Computed values

Calculations on the band of the symmetric Mo-O stretch of O bonded to Mo (one mode per cell) at the reacting site after the step Ge-H* + MoO2Cl2 → Ge-MoO2Cl* + HCl on Ge(100)-(2×1):H with one H bonded to each Ge of every dimer (A_cell = 1.3 nm²) with rev-vdW-DF2 (remark: the product may have lower forms) yield a harmonic wavenumber of 974 cm-1.
With HSE06, we obtain for an Au_i center in β-Si3N4 (charge 0, spin 1/2, about C3h symmetry, nucleus: Au with 9 N at 2.54 to 2.88 Å and 3 Si at 2.70 Å, part of the defect and with the most spin) (remark: transition-metal guests' couplings missed their lab check) an isotropic ¹⁹⁷Au hyperfine coupling a of 2562 MHz and an axial ¹⁹⁷Au hyperfine coupling b (A∥ = a + 2b) of 0.97 MHz.
With r2SCAN+rVV10, we obtain for a Si atom (bonded to 3 H and N; one of 3 alike) of gaseous trisilylamine (SiH3(NSi2H6)) (single molecule in vacuum) a bond length Si-H of 1.48 Å and a bond length Si-N of 1.73 Å.
Calculations on tetragonal (P42/nmc) Hf0.5Zr0.5O2 with Ge on 3.12% of the cation sites and uncompensated vacancies on 3.12% of the O sites (stress-free, one quasi-random Zr16Hf15GeO62 cell) with HSE06 (remark: the same calculation in r2SCAN+rVV10 missed its lab check; the tetragonal cell is distorted, and is tetragonal only on average; linear only in small fields; functionals disagree widely) yield a mean static permittivity (at fixed strain) of 42.3, a lowest principal static permittivity (at fixed strain) of 19.7, a middle principal static permittivity (at fixed strain) of 45.1 and a highest principal static permittivity (at fixed strain) of 62.2.
Calculations on the gas-phase ion-pair formation e⁻ + SnF2Cl → SnFCl⁺ + F⁻ + e⁻ with B2GP-PLYP-D3(BJ)//ωB97X-D3(BJ) (remark: not checked against measurements) yield a thermochemical threshold energy at 0 K of 9.76 eV.
Calculations on mode I cleavage on (100) in TaN (Fm-3m) (cut between atomic planes 2.20 Å apart, with Ta and N outermost on both sides, reconstructed in a cell of 4.40 × 4.40 Å) with r²SCAN (remark: not checked against measurements; in r2SCAN the structure is unstable, or nearly so, even before it's strained; may depend on the slab's thickness; r2SCAN probably overstates the clean faces' magnetism) yield a relaxed work of separation (both faces together, for the lowest structure found in r2SCAN) of 1.647 J/m².
Calculations on an O atom (bonded to 4 In; 2.34 Å from the defect) at interstitial H (charge -1; as a hydroxyl; nearest metals Ga at 2.4 Å, In at 2.6 Å, In at 2.6 Å, Ga at 2.8 Å and In at 2.9 Å) in a-InGaO (In:Ga = 2:1) with r²SCAN (remark: such values missed their lab check; a learned potential made the glass; metals trap two of the electrons, and in HSE06 such forms are almost never as stable as charge +1) yield a quadrupole coupling C_Q of ¹⁷O of 1.92 MHz and a field-gradient asymmetry η of 0.48.
With LAK on r2SCAN geometries, we obtain for an O atom (bonded to 2 In and 2 Zn; 3.52 Å from the defect) at interstitial H (charge -1; as a hydroxyl; nearest metals Zn at 2.2 Å, Zn at 2.7 Å, In at 2.7 Å, Zn at 2.7 Å and Zn at 2.8 Å) in a-In–Ga–Zn–O with cation ratio In:Ga:Zn = 1:1:4 (remark: such values missed their lab check; a learned potential made the glass; it may ionize in a larger cell; metals trap two of the electrons, and in HSE06 such forms are almost never as stable as charge +1) a quadrupole coupling C_Q of ¹⁷O of -2.82 MHz.
Calculations on a Si dangling bond (backed by three Si, a centre of the Pb family) near the interface of SiO2/Si(001) (0.9 Å into the Si from interface 1, total charge +1, reaction: Si-H + H in a bond of the channel → bare Si + H2) with r²SCAN (remark: one path at one site in one model; the H2 is bound to the site; may include a change elsewhere in the stack; the same calculation in HSE06 missed its lab check) yield an energy of the initial state relative to the neutral dangling bond alone, H2 in the gas and a hole at the valence edge of Si of -0.41 eV, an energy of the transition state relative to the neutral dangling bond alone, H2 in the gas and a hole at the valence edge of Si of 0.72 eV and an energy of the final state relative to the neutral dangling bond alone, H2 in the gas and a hole at the valence edge of Si of 0.44 eV.
Calculations on the reaction Si-C + HF → Si-F + H-C of one molecule with one Si-C bond in a-SiCN:H with 21 at.% H (modeled as Si46N32C26H28) (at one 2.03 Å Si–C bond selected for a low transition-state energy, attacked Si coordinated by 2 N and 2 C, leaving C by 4 Si at 112°, 121° and 131° to that bond) with PBE0-D3(BJ) on r2SCAN+rVV10 geometries (remark: not checked against measurements; the glass is a bond-switching model; this glass's gap and easiest reactions may be those of defects) yield an energy of the molecule beside the bond before it reacts (relative to the free gas and the empty glass) of -0.03 eV.
With PBEsol, we obtain for rutile TiO2 with 2 Y for Ti and 1 O vacancy in 12 formula units (lowest arrangement found, stress-free, space group Pm) (remark: not checked against measurements; the rutile cell can't hold a distortion that may lower it; its symmetry isn't settled; a negative frequency is imaginary) a lowest zone-center optical phonon (35-atom cell, no LO-TO splitting) of -14 cm-1 and a highest zone-center optical phonon (35-atom cell, no LO-TO splitting) of 834 cm-1.
With PBEsol, we obtain for O(0.25 ML)/Rh(111) (remark: the added element's arrangement is assumed) a work function of 5.74 eV.